Simulation summary

TiC (100) with a VB2 (10-12) overlayer was studied in r2SCAN+rVV10, where its interfacial work of separation equals 4.09 J m⁻², its shortest interatomic distance across the interface equals 1.66 angstrom and its work function of VB2 minus that of TiC equals -0.716 eV.

Within r2SCAN+rVV10, LaFeO3 (100) with an Ag (110) overlayer (remark: this method failed a lab check: work of separation) is found to have an interfacial work of separation of 1.02 J m⁻².